First-principles data

[r2SCAN+rVV10] SiH(NMe2)3 adsorbed on bare Ir(111), coverage 0.98 per nm², intact (remark: at best metastable, as a reacted form is lower in r2SCAN+rVV10): minimum H-Ir distance between adsorbate H and surface Ir = 1.69 Å, largest change in Si-H bond length on adsorption = 0.162 Å, largest change in Si-N bond length on adsorption = -0.028 Å